Calculated properties

compound, space group, system, method, remark, result, expt.
amorphous form of InGaZnO4, -, "O atom (bonded to 1 In, 1 Ga and 2 Zn; 3.20 Å from the defect) at an O vacancy (charge 0; the missing O was bonded to 2 In, 1 Ga and 1 Zn; nearest metals Ga at 1.4 Å, In at 2.0 Å, Zn at 2.5 Å, In at 2.7 Å and Zn at 3.2 Å)", LAK on r²SCAN geometries, such values missed their lab check; a learned potential made the glass, C_Q(¹⁷O) -3.32 MHz, -
α-quartz SiO2(0001) with 9.7 geminal silanols per nm², -, "etch step (*O)2SiF(OH) + HF(g) + NH3(g) → (*O)2SiF2 + H2O(g) + NH3(g) (HF replacing OH, with NH3 as the proton's relay), 1.44 nm² cell", r²SCAN+rVV10, -, d(Si–F) of the new bond in the product 1.58 Å, -
SiI4 adsorbed on the clean Si-Co-Si-terminated CoSi2(111) surface, -, "coverage 0.91 per nm², intact", r²SCAN+rVV10, "at best metastable, as a reacted form is lower in r2SCAN+rVV10", surface distortion energy 0.62 eV; adsorbate distortion energy 1.97 eV; interaction energy between the distorted adsorbate and distorted surface -4.21 eV; nonlocal correlation contribution to the adsorption energy (dispersion) -0.82 eV; ΔZPE_ads -0.02 eV; highest harmonic vibrational frequency of the adsorbate 414 cm-1, -
the reaction CF2O* → CFO* + F* on Ru(0001), -, -, optB88-vdW//rev-vdW-DF2, the same calculation in rev-vdW-DF2 missed its lab check, activation energy (Ea) relative to the adsorbed reactant state 0.06 eV; ETS − E(gas-phase reactant) -0.85 eV, -
chlorinated m-HfO2(-111) with 9.2 Cl/nm², -, "reaction Hf(acac)2* + Cl* + Hacac(g) → Hf(acac)3* + HCl(g) at a top Hf atom (originally bonded to 4 O and 3 Cl), 1.31 nm² cell", rev-vdW-DF2//r²SCAN+rVV10, not checked against measurements; a state may be metastable; crowded by its periodic images; includes the strain of a crowded layer; may include a rearrangement of the surface, reaction energy of the ligand's uptake 0.02 eV, -
Si(100)-(2×1):H with one H per dimer atom, -, "reaction Si-H* + Hf(NMe2)4 → Si-NMe2* + HfH(NMe2)3 (Hf(NMe2)4 = tetrakis(dimethylamido)hafnium) at a full inhibitor layer of butylphosphonic acid (bound by BuPO3H2 + H* → PC4H10O3* + H2; 5.1 per nm²), less one molecule per cell,, 1.18 nm² cell, gas at 10 Pa", transition-state theory on optB88-vdW//r²SCAN+rVV10, "not checked against measurements; a structure isn't fully relaxed; a surface atom is drawn up, over an unknown barrier; from a constrained structure, not a true saddle; other bonds change too; with estimated vibrations", "log10 of the first-order rate constant for reaction of the adsorbed species, in s⁻¹, at 250 °C -29.7", -
a-InGaZnO (In:Ga:Zn = 3:1:2), -, "Zn atom (bonded to 4 O; 3.20 Å from the defect) at interstitial H (charge -1; as H on metal; nearest metals Zn at 1.7 Å, In at 1.9 Å, In at 2.8 Å, Zn at 3.0 Å and Zn at 3.2 Å)", LAK on r²SCAN geometries, "such values missed their lab check; a learned potential made the glass; usually not the lowest form at this charge; includes a lasting rearrangement of the glass; the sign means little, as η is near 1", ⁶⁷Zn quadrupolar coupling constant C_Q 15.2 MHz, -
electron-impact cracking of Ir(CO)(NH3) gas to Ir(CO)⁺ + NH3 + 2e⁻, -, -, r²SCAN-D4//ωB97X-D3(BJ), not checked against measurements, thermochemical threshold at 0 K 10.53 eV, -
bare W(110), -, "reaction MoCl5 → MoCl4* + Cl* at a full inhibitor layer of p-toluidine (bound by toluidine → C7H8N* + ½ H2; 2.0 per nm²), less one molecule per cell,, 1.48 nm² cell, gas at 10 Pa", transition-state theory on r²SCAN+rVV10, "not checked against measurements; from a constrained structure, not a true saddle; other bonds change too; with estimated vibrations", base-10 logarithm of the reverse rate coefficient in s⁻¹ at 400 °C 11.1, -
non-crystalline Ta2O5 with 4.7 surface OH groups per square nanometer, -, "reaction O-H* + MoO2Cl2 → O-MoO2Cl* + HCl, 1.27 nm² cell", optB88-vdW//r²SCAN+rVV10, not checked against measurements; one patch of a glass that a learned potential made; other bonds change too; the slab has a lower form, adsorbed-product state energy with respect to the isolated reactants -1.32 eV; energy of the separated products relative to the separated reactants -0.94 eV; energy of desorption of the volatile product 0.38 eV, -
a-In-Zn-O (cation ratio In:Zn = 1:2), -, "Zn atom (bonded to 4 O; 3.73 Å from the defect) at an O vacancy (charge 0; the missing O was bonded to 2 In and 2 Zn; nearest metals In at 1.5 Å, Zn at 1.9 Å, In at 2.6 Å, Zn at 3.0 Å and Zn at 3.0 Å)", r2SCAN meta-GGA, not checked against measurements; a learned potential made the glass; with the core hole its sign may differ, "initial-state zinc 1s core-electron binding energy minus its mean value in the film without defects -0.24 eV; initial-state contribution to the Zn 1s binding energy shift, referenced to the same atom with no defect present -0.04 eV", -
alpha-Al2O3, -, "rhodium interstitial, charge -1, atom: O with 4 Al at 1.85 to 2.33 Å, 1 Rh at 2.00 Å and 2 O at 2.17 to 2.34 Å, part of the defect", HSE06 ΔSCF on r²SCAN geometries, such values missed their lab check, O 1s BE shift vs. pristine crystal -1.58 eV, -
NbO, "Pm-3m, #221", -, optB88-vdW//rev-vdW-DF2, not checked against measurements; has imaginary modes, enthalpy of formation -2.24 eV per atom, formation enthalpy -420 kJ/mol (298 K)
one Cd atom on free-standing graphene with a four-atom hole (one C and its three neighbours), -, -, RPBE on r²SCAN+rVV10 geometries, the same calculation in r2SCAN+rVV10 missed its lab check; the saddle is unconfirmed, transition-state energy for penetration relative to the free atom 2.61 eV; energy at the top of the pass-through path measured from the adatom state on the pristine monolayer 2.49 eV, -
InP (F-43m) with Sn on 6.25% of the In sites (1.2×10²¹ cm⁻³), -, "periodic array of neutral dopants, at the undoped r2SCAN+rVV10 lattice, no spin-orbit coupling", HSE06 on r²SCAN geometries, not checked against measurements, theoretical bandgap of the undoped material 1.389 eV, -
reaction C2H4N3⁺(aq) ⇌ C2H3N3(aq) + H⁺(aq), -, "ligand, in any protonation state: 1,2,4-triazole", ωB97M-V/SMD//B3LYP-D4 with 12 explicit outer waters, the method's mean absolute error on like measurements is 1.1 log units, pK_a at 25 °C 2.8; standard Gibbs free energy of reaction at 25 °C 15.8 kJ mol⁻¹, -
wurtzite AlN, "P63mc, #186", "hydrogen–hydrogen complex (H_i–H_i), charge -1, spin 1/2, about C3v symmetry, nucleus: Al with 4 N at 1.87 to 1.90 Å and 1 H at 2.00 Å, 2.0 Å from the atom with the most spin, mean of 3 alike", HSE06 hybrid DFT, this charge is never the stable one; the isotropic part lacks core polarization, smallest-magnitude principal value of the ²⁷Al hyperfine tensor -7.80 MHz; intermediate-magnitude principal value of the ²⁷Al hyperfine tensor -11.1 MHz; principal ²⁷Al hyperfine coupling of largest magnitude -11.1 MHz, -
asymmetric 48.2° grain boundary (5 -7 1)/(-1 -1 1) (Σ15) in CsCl-type RuAl, -, -, r2SCAN meta-GGA, -, largest-hole radius (distance to nearest atomic nucleus) 2.12 Å, -
Al2Cu, "I4/mcm, #140", "unsupported (110) film with a thickness of 0.57 nm, made, 5 atomic layers, both faces Al-terminated and cut 1.35 Å above the next Al layer, with 4.9 N atoms/nm² adsorbed in an ordered layer on the top face, 300 K, current along [001]", r2SCAN meta-GGA, not checked against measurements, ballistic electrical conductance per unit width with a rigid -0.2 eV shift of the Fermi level 2.49 G₀/nm; ballistic electrical conductance per unit width with a rigid -0.1 eV shift of the Fermi level 3.28 G₀/nm; ballistic electrical conductance per unit width with a rigid +0.1 eV shift of the Fermi level 4.06 G₀/nm; ballistic electrical conductance per unit width with a rigid +0.2 eV shift of the Fermi level 3.67 G₀/nm, -
"a-SiC:H (42 at.% H, Si40C44H60)", -, "reaction Si-CH3 + H2O → Si-OH + CH4 of one molecule with one Si-CH3 bond, at one 1.88 Å bond picked for a low transition state, with the attacked Si bonded to 2 C and 2 Si, and the leaving C to 3 H and 1 Si at angles of 108°, 109° and 114° to the bond, at the transition state", r²SCAN+rVV10, the glass is a bond-switching model, QTAIM charge of the attacked Si center 1.56 e; leaving C Bader charge -0.56 e; Bader charge of the oxygen from the molecule -1.36 e; Bader charge q(H) of the transferred atom 0.50 e, -
HfI4 + Al(CH3)3 → Hf(CH3)I3 + Al(CH3)2I (gas-phase ligand exchange), -, -, CCSD(T)//ωB97X-D3(BJ), not checked against measurements, H(products) − H(reactants) at 298 K 15.4 kJ mol⁻¹, -